mBJ gives MgLu2O4 [Cmce] (remark: doubtful) a directionally averaged hole effective mass (harmonic mean) of 2.518 m0.

DFT (r2SCAN) gives BaSrIrMg [No. 160] ((0001)-plane biaxial strain: +2.4%) a strain perpendicular to the (0001) plane of -1.859 %.

HSEsol gives ZrTaAu8 [P4/m] an electronic density of states near the Fermi level (within about 0.2 eV) of 0.434 states/eV per atom.

DFT-PBEsol gives PbNb6O16 [No. 38] an average volume per atom of 13 Å³/atom.

DFT (r2SCAN) gives Ta2Se3 [P21/m] (+0.75% biaxial strain in the (100) plane) a distance from selenium to the furthest atom in its first coordination sphere of 3.093 Å and a strain perpendicular to the (100) plane of -0.484 %.

DFT-PBEsol predicts that HfZrN2 [No. 187] (initial symmetry P3m1) (remark: doubtful) has a mean Fermi speed of 4.799 10⁵ m/s.

MACE-MPA-0 (machine-learned potential) predicts that Ca2Sc3Se6 [No. 12] (in the unit cell of Ca2Sc3S6) has a G_Hill of 46.92 GPa, a Hill-averaged Young's modulus of 118.5 GPa, a ν_VRH of 0.263, a longitudinal acoustic velocity (polycrystalline average) of 5.518 km/s, an isotropic aggregate V_S of 3.128 km/s and a θ_D^el of 371.3 K.

MACE-MPA-0 (machine-learned potential) gives AlWTiHf2N5 [No. 44] a min. optical phonon freq. at Γ (imag. as negative) of 60.38 cm⁻¹.

DFT-PBEsol predicts that MoIrSi [P-62m] has an electronic density of states near the Fermi level (within about 0.2 eV) of 0.886 states/eV per atom.

DFT (r2SCAN) predicts that Mn2Zr2CGe2 [No. 139] (remark: doubtful) has a min. optical phonon freq. at Γ (imag. as negative) of 109.9 cm⁻¹.

DFT (r2SCAN) predicts that Co5Cu3 [R-3m] (+2.25% biaxial strain in the (0001) plane, other dimensions held) has a net magnetic moment μ of 1.2 μB/atom.

TM gives PdPt3Ge8 [Pm-3m] a ΔH_f of -0.3 eV atom⁻¹.

r2SCAN+D3(BJ) gives Lu2S3 [No. 166] (+2% equibiaxial strain in (0001), other strain components zero) an electron band mass of 0.63 m0.

DFT-PBEsol gives BaTaO2 [No. 12] (remark: doubtful: it relaxed to a cell whose proportions differ from the given one's by over 8%) an average volume per atom of 14 Å³/atom.

DFT (r2SCAN) gives MnPt3 [No. 194] (in the unit cell of MnFe3) a c33 of 653.9 GPa, a c44 of 89.48 GPa, a ν_VRH of 0.371, a longitudinal acoustic velocity (polycrystalline average) of 5.359 km/s, an isotropic aggregate V_S of 2.430 km/s and a θ_D^el of 346.8 K.

MS2 predicts that Ca2Au5Al2 [No. 123] ((100)-plane biaxial strain: -0.5%) (remark: doubtful) has an electronic density of states near the Fermi level (within about 0.2 eV) of 0.420 states/eV per atom.

PET-OMat-S (machine-learned potential) gives LaAgInGa2 [No. 44] a ΔH_f of -0.5 eV atom⁻¹.

DFT (LDA) predicts that Ba2SnTe3 [No. 164] has an average volume per atom of 37 Å³/atom.

hybrid DFT (HSE06) gives Ti8PdAuZn2 [No. 139] (remark: doubtful: it includes the strain energy of another functional's geometry) a ΔH_f of -0.3 eV atom⁻¹.

DFT-PBEsol gives Sr2InBi5 [No. 139] (in the unit cell of Ca2InBi5) an electronic density of states near the Fermi level (within about 0.2 eV) of 0.537 states/eV per atom.

r2SCAN+D3(BJ)-ATM gives C4H6N4O3Se2 [P-1] (-1.6% biaxial strain in the (100) plane) an electron band mass of 3.54 m0.

PET-OMat-S (machine-learned potential) predicts that Mn3NiAl4 [No. 69] has a θ_D^el of 497.8 K.

DFT-PBEsol gives Ba2CoAuN [No. 123] ((001)-plane biaxial strain: -0.5%) a calculated E_gap of 0.0 eV.

GFN1-xTB (tight binding) gives Ga8N7Sb [I-42m] an average volume per atom of 14 Å³/atom.